formula & case & functional & remark & result \\
\hline
MgZnO2(Pmc21):Si_Zn 6.25%, 1.3×10²¹ cm⁻³ & ordered alloy, neutral dopants in a periodic supercell, undoped r2SCAN lattice parameters, without SOC & HSE06 on r2SCAN geometries & not checked against measurements & number of free electrons per dopant 2; theoretical band gap of the undoped host 3.844 eV \\
cubic diamond (C) & Y substitutional (Y_C), charge 0, spin 1/2, about Cs symmetry, nucleus: C with 4 C at 1.49 to 1.59 Å and 1 Y at 2.43 Å, 1.49 Å from the atom with the most spin, mean of 2 alike & DD-PBE0 on HSE06 geometries & - & isotropic ¹³C hyperfine coupling a -12.5 MHz; axial ¹³C hyperfine coupling b (A∥ = a + 2b) 1.21 MHz; net spin on the atom (in its Voronoi cell) 0.001 electrons \\
bixbyite In2O3 & defect pair of a Si-for-In substitution and a Ti-for-In substitution (Si_In–Ti_In), charge +2, C1 symmetry, local vibrational mode: the highest of 5 found about its light atoms, mainly a stretch of O-Si & RPBE at r2SCAN's lattice & its lab check passed, but had no case like this & harmonic wavenumber 772 cm-1 \\
F-covered Ag(100) at a coverage of 18.1 F atoms/nm², starting from the clean surface & reaction 1/2 F2(g) → F(surface), cell area 1.33 nm² & RPBE//r2SCAN+rVV10 & r2SCAN+rVV10 missed its lab check; a rebuilt layer, which a real surface needn't reach & mean reaction energy (from zero up to this coverage) -2.04 eV; mean reaction energy (from 12.0 per nm² up to this coverage) -2.02 eV \\